First-principles data

r2SCAN predicts that Mg2ZnO3 [P-3m1] has an enthalpy of formation of -2.49 eV per atom. r2SCAN predicts that Cu2CdIn2Se5 [Cm, No. 8] has an enthalpy of formation of -0.59 eV per atom.